Compound, Symmetry, Case, Functional, DOS within ~0.4 eV of E_F [states/eV per atom]
trigonal C4MoSi2Ti5, P3m1, "neutral silicon vacancy (V_{Si}) (next to 6 Ti), periodic cell with 48 atoms", PBEsol, 0.390